DD-r2SCAN predicts that the point defect C_{La} in hexagonal La₂O₃ (overall spin moment 1 μB when the defect charge is 0, 0 μB when it is -1, metastable arrangement when it is 0) (remark: it has rearranged away from the named sites; one charge is never the lowest (negative U); the host also self-traps holes; such values missed their lab check) has a vertical transition energy for radiative hole capture, initial charge state -1 of 1.16 eV and an E_abs for hole photoemission to the valence band from q = 0 (vertical) of 5.13 eV.